Formula & Symmetry & Case & Theory & H–W separation averaged over 2 neighbours of the defect's hydrogen atom (72-site supercell, single-k-point sampling) [Å] \\
\hline
2H-tungsten diselenide & P6$_{3}$/mmc & substitutional Mo on the W site complexed with a H interstitial defect, 2H polytype, experimental lattice, charge 0, C2v symmetry & HSE06 hybrid DFT & 1.847 \\